Computed values

planar-constrained hexagonal h-GaN with 33.3% of the cations replaced by Gd, +2% biaxial strain relative to the wurtzite phase's (0001) plane, one Ga32Gd16N48 SQS cell by r²SCAN+rVV10 -> ECN(Ga) 3.4, mean bond distance of Ga to its bonded neighbours 1.931 Å, ECN(Gd) 4.3, mean bond distance of Gd to its bonded neighbours 2.265 Å, ECN(N) 2.9, mean bond distance of N to its bonded neighbours 1.977 Å
α-SiO2 (quartz) (10-10) with 7.6 vicinal Si–OH per nm², etch step (*O)Si(OH)3 + H2O(g) + H2O(g) → *OH + H2O(g) + Si(OH)4(g) (H2O breaking the last Si-O back bond, with a second H2O as the proton's relay; once the site has reacted with 2 H2O), periodic slab with a lateral area of 1.31 nm² by HSE06-D3(BJ)//r²SCAN+rVV10 with a ωB97M-V cluster correction (remark: not checked against measurements; a better way to the gas may need less; other bonds change too) -> energy change on desorption of both gaseous product molecules 1.74 eV
amorphous TiO2 with one added W atom, net charge +6, mean of the cells by PBEsol on r²SCAN geometries (remark: not checked against measurements; a learned potential made the glass; a saddle is unconfirmed; a lower path may be missing) -> ΔE‡ for 10 Å migration from the lowest-energy site 4.42 eV
copper in place of an titanium atom in amorphous Ti47N33O20, arithmetic mean over sites by r2SCAN meta-GGA (remark: not checked against measurements; a learned potential made the glass; only 1 site gave a value; sites were chosen for an easy hop of the host's atom) -> binding energy of the solute–V_Ti pair at neighbouring sites (positive = bound) -0.28 eV
pristine Ta(110), C atom (in C14H17Ru; bonded to H and 2 C, and to 2 Ta of the surface) of reacted Ru(EtCp)2 (split into C14H17Ru (on Ta) and H (on Ta)), adsorbate coverage of 0.81 per nm² by RPBE ΔSCF on r²SCAN+rVV10 geometries (remark: not checked against measurements; other products may be lower) -> core-level C 1s binding-energy shift (relative to C bonded to H, 2 C and Ru in gaseous Ru(EtCp)2, the lower in binding energy of 2 such, after adding the adsorbate-free surface's work function) -0.67 eV
yttrium aluminum garnet (Al5Y3O12), vanadium-on-Y substitution by r²SCAN with HSE06 band edges (remark: less sure for a partly filled d or f shell; the host's gap may be too narrow; this method missed its lab check) -> (+/2+) double donor level above the valence band 1.20 eV, (+/2+) double donor level below the conduction band 5.06 eV, (0/+) donor level above the valence band 2.19 eV, (0/+) donor level below the conduction band 4.06 eV, (-/0) acceptor level above the valence band 4.57 eV, (-/0) acceptor level below the conduction band 1.68 eV
N on O's site with added H near the interface of amorphous Al2O3 on amorphous InGaZnO4, 6.5 Å into the amorphous InGaZnO4 from interface 1 by HISS (remark: one site in one model; a metastable level in HSE06; the glass itself may hold the carrier; the passivant doesn't stay bonded at the defect; includes a wider rearrangement of the stack; an unsure charge correction; its depth differs with its charge; the same calculation in HSE06 missed its lab check) -> (+6/+5) charge transition level above the VBM of amorphous InGaZnO4 2.59 eV, (+5/+4) charge transition level above the VBM of amorphous InGaZnO4 2.74 eV
Si–Si bond rupture in aqueous medium with HF as the etching species (silicon represented by the cluster Si(OH)3–SiH2F), associative pathway, 3 additional explicit waters, etchant concentration 1 mol/L by ωB97M-V/C-PCM//B3LYP-D4 (remark: this method missed its lab check) -> ΔG_RC relative to isolated reactants (T = 25 °C) 22.0 kJ mol⁻¹, ΔG_TS1 vs. isolated reactants (Si–F bond making plus 2 H transfers, T = 25 °C) 53.2 kJ mol⁻¹, ΔG of the first intermediate (adduct) vs. separated reactants at 25 °C 32.9 kJ mol⁻¹, ΔG(separated reactants → TS2) for Si–Si bond cleavage at 25 °C 85.1 kJ mol⁻¹, free energy of intermediate 2, with the bond cleaved and a new group on the centre, relative to the isolated reactants at 25 °C 59.1 kJ mol⁻¹, Gibbs energy ΔG of transition state 3 (involving 3 hydrogen transfers) at 25 °C referenced to the reactants at infinite separation 60.2 kJ mol⁻¹
diffusion of the interstitial N along the coincidence interface of Al3Sc(111) with Si-terminated 3C-SiC(111), 4:13 supercell match, relative rotation 13.9°, with the strain (4.1% and 4.1%) applied to SiC by DFT (PBEsol) (remark: the same calculation in r2SCAN missed its lab check; an idealized interface) -> segregation energy of the defect from the Al3Sc lattice interior (negative = trapped at the boundary) -1.45 eV
near-interfacial oxygen vacancy in the SiO2/Si(001) system, 5.9 Å into the amorphous SiO2 from interface 1, total charge 0, reaction: Si-Si + a free H atom → Si• + H-Si, or a bridge of H by r2SCAN meta-GGA (remark: one path at one site in one model; more than one step, with one saddle converged; r2SCAN's zero-point terms may not suit the hybrids; not checked against measurements) -> energy of the transition state relative to the neutral site alone and a free H atom 0.10 eV
gaseous SiMe2F(NHSiMe3), name: fluorodimethyl(trimethylsilylamino)silane by G0W0@ωB97X-D3(BJ)//ωB97X-D3(BJ) -> electron binding energy of occupied level 13, numbered downward from the highest with degenerate levels taken together 14.8 eV, electron binding energy of occupied level 14, numbered downward from the highest with degenerate levels taken together 15.1 eV, electron binding energy of occupied level 15, numbered downward from the highest with degenerate levels taken together 15.2 eV, electron binding energy of occupied level 16, numbered downward from the highest with degenerate levels taken together 15.9 eV, electron binding energy of occupied level 17, numbered downward from the highest with degenerate levels taken together 16.6 eV, electron binding energy of occupied level 18, numbered downward from the highest with degenerate levels taken together 17.7 eV
amorphous gallium-zinc oxide (1:2 Ga:Zn), H atom (of a hydroxyl; nearest O at 1.033 and 1.46 Å; its O has Ga at 1.99 Å (which has 3 O), Zn at 2.01 Å (4 O), Zn at 2.08 Å (4 O)) at interstitial H (charge -1; as a hydroxyl; nearest metals Ga at 2.4 Å, Zn at 2.5 Å, Zn at 2.5 Å, Zn at 2.7 Å and Zn at 2.7 Å) by r2SCAN meta-GGA (remark: such values missed their lab check, which had only other elements; a learned potential made the glass; metals trap two of the electrons, and in HSE06 such forms are almost never as stable as charge +1; includes a lasting rearrangement of the glass) -> ²H quadrupole coupling constant C_Q 0.130 MHz, EFG tensor asymmetry 0.09
hydroxylated α-Al2O3(0001) (15.3 bridging OH/nm²), band of the bend of OH bonded to two Al (the 3rd highest in wavenumber of 3 such; one mode per cell) at the reacting site after the step O-SiMe3* + Al2Me6 → O-Al2Me5* + SiMe4 (earlier: SiMe3(NMe2) binds at O-H and loses NMe2 as HNMe2), lateral cell size 1.4 nm² by rev-vdW-DF2 (remark: such values missed their lab check in r2SCAN+rVV10; the product may have lower forms; less sure, as it couples to atoms that were held) -> wave number (harmonic) 792 cm-1
wurtzite GaN (P63mc), Sr_Ga, charge -1, atom: Ga with 4 N at 1.88 to 1.98 Å, 3.2 Å from the defect by PBEsol ΔSCF on r²SCAN geometries (remark: such values missed their lab check, which had only other elements) -> change in gallium 2p binding energy from its perfect-crystal value -0.50 eV
MoSi2 (I4/mmm), F_i, alternative low-energy configuration, F coordinated to 1 Si and 2 Mo, 1.07 Å from the closest Si site of the defect-free lattice by r2SCAN meta-GGA (remark: rough, from a coarse k-mesh) -> relaxation volume ΔV_rel 13.6 Å^3
bare rutile SnO2(110), ordered monolayer of the phosphonic acid C10H6F17O3P (R-PO(OH)2 → RPO3H* + H*, R = 1H,1H,2H,2H-perfluorodecyl, H* on a surface anion), 1.86 molecules per nm², 2 per cell by rev-vdW-DF2 (remark: this kind of calculation missed its lab check; sensitive to the slab's thickness; such changes were mostly too negative; protons moved, so the layer isn't quite the equation's product) -> ΔWF upon coating (vacuum-level offset, band bending not included) -0.04 eV